HSE06-D3(BJ)//r2SCAN+rVV10 gives the reaction O-H* + HfCp2Cl2 → O-Hf(C5H5)2Cl* + HCl (HfCp2Cl2 = dichlorobis(cyclopentadienyl)hafnium) on amorphous SiO2 surface with an OH density of 4.1 nm⁻² (1.45 nm² of surface per supercell) (remark: r2SCAN+rVV10 missed its lab check on barriers; a lower path may exist; one patch of a glass that a learned potential made; the slab has a lower form) a TS energy relative to separated reactants of -0.47 eV.
optB88-vdW//r2SCAN+rVV10 gives the reaction MoCp2H2 → MoH(C5H5)2* + H* (MoCp2H2 = bis(cyclopentadienyl)dihydridomolybdenum) at a full inhibitor layer of aniline (bound by aniline → C6H6N* + ½ H2; 2.0 per nm²) on W (110), bare (1.48 nm² of surface per supercell) (remark: not checked against measurements; a spectator ligand has slipped on or left its metal; from a constrained structure, not a true saddle) a TS energy relative to separated reactants of 0.15 eV, an E_TS − E_IS, with the adsorbed state as initial state (IS) of 1.36 eV and a transition-state destabilization by the inhibitor (positive if raised), inhibited minus uninhibited surface at their respective best sites of 4.41 eV.
rev-vdW-DF2//r2SCAN+rVV10 predicts that the reaction AlH3(NMe3) → AlH2(NMe3)* + H* (AlH3(NMe3) = trihydrido(trimethylamine)aluminium) at a full inhibitor layer of aniline (bound by aniline → C6H6N* + ½ H2; 1.9 per nm²) on Ru (0001), bare (1.57 nm² of surface per supercell) (remark: not checked against measurements) has a TS energy relative to separated reactants of -3.06 eV, an E_TS − E_IS, with the adsorbed state as initial state (IS) of 0.16 eV and a transition-state destabilization by the inhibitor (positive if raised), inhibited minus uninhibited surface at their respective best sites of 0.92 eV.
ωB97M-V//r2SCAN+rVV10 predicts that the reaction [C2H5S]* + Mo(CO)6 → [C2H5S]Mo(CO)5* + CO at a full inhibitor layer of ethanethiol (bound by EtSH + OH* → C2H5S* + H2O; 4.5 per nm²) on amorphous Al2O3 surface with an OH density of 7.2 nm⁻² (1.11 nm² of surface per supercell) (remark: not checked against measurements; one patch of a glass that a learned potential made; the slab has a lower form) has a TS energy relative to separated reactants of 0.66 eV, an E_TS − E_IS, with the adsorbed state as initial state (IS) of 1.22 eV, a reaction energy to the adsorbed products, relative to the separated reactants of 0.07 eV and a ΔE_rxn (separated reactants → separated products) of 0.08 eV.
ωB97M-V//r2SCAN+rVV10 gives the reaction [C6H6N]* + Hf(MeCp)2Me(OMe) → Me* + [C6H6N]Hf(MeCp)2(OMe) (Hf(MeCp)2Me(OMe) = methoxo(methyl)bis(methylcyclopentadienyl)hafnium) at a full inhibitor layer of aniline (bound by aniline + OH* → C6H6N* + H2O; 4.2 per nm²), less one molecule per cell, on amorphous HfO2 surface with an OH density of 6.7 nm⁻² (1.19 nm² of surface per supercell) (remark: not checked against measurements; one patch of a glass that a learned potential made) a TS energy relative to separated reactants of 1.09 eV, an E_TS − E_IS, with the adsorbed state as initial state (IS) of 2.20 eV, a reaction energy to the adsorbed products, relative to the separated reactants of -0.52 eV and a ΔE_rxn (separated reactants → separated products) of 0.68 eV.
HSE06-D3(BJ)//r2SCAN+rVV10 predicts that the reaction Ru(chd)(CO)3 → RuC9H8O3(NH2)* (in which the surface's Si-N bond parts, with what it took from the surface in brackets; Ru(chd)(CO)3 = tricarbonyl(1,3-cyclohexadiene)ruthenium) at a full inhibitor layer of acetylacetone (enol) (bound by Hacac + NH2* → C5H7O2* + NH3; 3.4 per nm²) on amorphous Si3N4 surface with 4.3 NH2 nm⁻² and 4.3 NH nm⁻² (1.16 nm² of surface per supercell) (remark: not checked against measurements; from a constrained structure, not a true saddle; its edge-sharing tetrahedra may be unusually reactive; one patch of a glass that a learned potential made; the slab has a lower form) has a TS energy relative to separated reactants of 4.04 eV, an E_TS − E_IS, with the adsorbed state as initial state (IS) of 4.66 eV and a transition-state destabilization by the inhibitor (positive if raised), inhibited minus uninhibited surface at their respective best sites of 3.23 eV.
r2SCAN+rVV10 predicts that the reaction [C4H9S]* + Ru(EtCp)(dmpd) → dmpd* + [C4H9S]Ru(EtCp) (Ru(EtCp)(dmpd) = (2,4-dimethylpentadienyl)(ethylcyclopentadienyl)ruthenium) at a full inhibitor layer of butanethiol (bound by BuSH → C4H9S* + ½ H2; 5.6 per nm²), less one molecule per cell, on pristine (100) surface of TiN (1.78 nm² of surface per supercell) (remark: not checked against measurements; from a constrained structure, not a true saddle; the reference layer relaxed to a lower form) has a TS energy relative to separated reactants of 5.19 eV.